indium phosphide (F-43m), ordered alloy with Si substituting for 1 of 8 P atoms, neutral In8P7Si supercell, space group F-43m, uniaxial tension along [111], all other stress components relaxed; r2SCAN; length of the most stretched In–P bond at 0% tensile strain 2.569 Å; length of the most stretched In–P bond at 1% tensile strain 2.580 Å; length of the most stretched In–P bond at 2.5% tensile strain 2.599 Å; length of the most stretched In–P bond at 5% tensile strain 2.638 Å; length of the most stretched In–P bond at 7.5% tensile strain 2.684 Å; length of the most stretched In–P bond at 10% tensile strain 2.740 Å